First-principles data

## 2H-MoS₂
DFT (r2SCAN) results
electronic permittivity by r2SCAN: 11.64
experiment: electronic permittivity = 6.25 (2H, single crystal, along c, 298 K, infrared reflectance)

## CsLiO [No. 129]
DFT (r2SCAN) results
electronic permittivity by r2SCAN: 4.07